Compound & Symmetry & System & Functional & Remark & Result & measured \\
\hline
BaFe$_{2}$S$_{4}$ & P6$_{3}$ & - & GGA-PBEsol & - & maximum spin magnetic moment on a single atom 2.668 μB & - \\
ScInGa$_{2}$O$_{6}$(10$\bar{1}$0) & P$\bar{3}$m1 & 5.7 Å thick layer & GGA-PBE & doubtful: it includes the strain energy of another functional's geometry & surface energy σ 0.72 J m⁻² & - \\
RbCu$_{3}$S$_{2}$ & C2/m & - & GGA-PBEsol & doubtful & m$_{h}$* (harmonic average over directions) 0.662 m_0 & - \\
delta-GaSe & P63mc & sheet, 3 layers & LDA & - & ionisation energy 5.54 eV & GaSe (phase not stated): ionisation energy 5.4 eV \\
Ru$_{3}$Ni & P$\bar{6}$m2 & Va$_{\mathrm{Ni}}^{0}$ center, biaxially strained by +1% in the (0001) plane, supercell of 36 atoms, ruthenium-rich & r²SCAN & doubtful: it includes the strain energy of another functional's geometry & formation energy E$_{f}$ 2.22 eV & - \\
CdHgZn$_{2}$S$_{4}$ & Pm & - & GGA-PBEsol & - & compression modulus 67 GPa & - \\
corundum-type Ti$_{2}$O$_{3}$ & R$\bar{3}$c & - & BLYP & doubtful & D(E) averaged from about 0.2 eV below to about 0.2 eV above E$_{F}$ 0.399 states/eV per atom & - \\
FeSi-type RuGe & - & - & GGA-PBE & - & V/N 14.8 Å^3/atom & - \\
GeSi2 & C2/m & (110) surface, 11.1 Å film, hydrogen-capped & GGA-PBE & - & ionisation energy 4.79 eV & - \\
AgBi$_{2}$S$_{3}$Br & P2$_{1}$/m & - & SevenNet-l3i5 (machine-learned potential) & - & compression modulus 42 GPa & - \\
WC-type TaAs & - & B$_{\mathrm{i}}^{0}$ center, 36-atom simulation cell, As-rich chemical potentials & GGA-PBE & doubtful: it includes the strain energy of another functional's geometry & formation energy E$_{f}$ 2.31 eV & - \\
WTe2 & R3m & sheet, 2 layers & GGA-PBE & doubtful & CBM depth below vacuum 3.73 eV & - \\